Simulation summary

r2SCAN+rVV10 run on 5-atom Cu cluster adsorbed on H-passivated Si(100)-2×1, one H bonded to every dimer atom (remark: this method missed its lab check; reactions weren't searched for, so a lower one may exist) finished: energy difference E(surface bonds broken) − E(lowest intact form) = -1.22 eV
r2SCAN run on NbAl3 (No. 139), D0₂₂ structure, uniaxial strain normal to (001), lateral dimensions fixed (remark: past the first instability in r2SCAN) finished: in-plane normal stress σ_[100] at σ_max (+ for tension) = 4.26 GPa, in-plane normal stress σ ⊥ [100] at σ_max (+ for tension) = 4.26 GPa, smallest niobium–aluminum separation at maximum stress between atoms that were neighbours at zero strain = 2.71 angstrom, largest separation of initially neighbouring niobium and aluminum atoms at the highest stress reached = 3.28 angstrom, shortest interatomic distance d(Al–Al) at the highest stress for pairs that were neighbours before straining = 2.71 angstrom, longest Al–Al bond length at peak stress (bonds as defined in the unstrained crystal) = 3.28 angstrom
dielectric-dependent range-separated hybrid r2SCAN run on O on B's site beside O on N's site in free-standing monolayer h-BN (remark: the same atoms are lower as another defect; the conduction band edge is a weakly bound state; such values missed their lab check) finished: donor ionization energy (0/+1) = 6.66 eV, (-1/0) charge transition level below the CBM = 1.76 eV
r2SCAN run on MoPt2-type WPt2 (remark: not checked against measurements) finished: electron-phonon coupling parameter = 0.522, λ_tr along the a axis = 0.734, λ_tr along the b axis = 0.511, transport electron-phonon coupling constant λ_tr along c = 0.546, logarithmic average phonon frequency ω_log = 14.3 meV
r2SCAN run on diamond-cubic Ge (Fd-3m), S on Ge's site, in its lowest form at each charge finished: principal value of the isotropic elastic dipole tensor, P, for q = +2 and E_F = E_VBM (positive = expansive) = 2.2 eV
PBE0-D3(BJ)/SMD//B3LYP-D4 run on oxidation by aqueous H2O2 of the Si–Si bond in silicon modeled as a Si(SiH3)F2–SiH3 cluster, 1 mol/L etchant, direct one-step oxidation, no extra explicit H2O (remark: this method missed its lab check; the change with temperature is unreliable; a closed shell was kept, though an open one is lower) finished: base-10 logarithm of the per-bond Eyring rate in s⁻¹ at 80 °C and an etchant concentration of 1 mol L⁻¹ = -4.9
r2SCAN+rVV10 on rescaled rev-vdW-DF2 geometries run on F absorbed interstitially just beneath the NiSi(010) surface with Ni/Si termination, b shortest, c longest (b < a < c), F layer of 5.2 nm⁻², 3 per cell, least tightly bound atom in the most stable site at depth ≤ 2.15 Å, with the others still on the surface (remark: the same calculation in rev-vdW-DF2 missed its lab check on pure metals; a host atom moved far off its site; metastable, as a structure with a displaced host atom lies lower) finished: energy relative to adsorbed F = 4.00 eV
r2SCAN with HSE06 band edges + a polaron self-interaction correction run on cubic SrTiO3, Pd at an interstitial site, growth conditions chosen to minimise the dopant's formation energy, Pd chemical potential 0 eV referenced to the element (remark: a lower state may be missing; not checked against measurements) finished: energy of formation for net charge +1 with the electron chemical potential at the VBM = 2.12 eV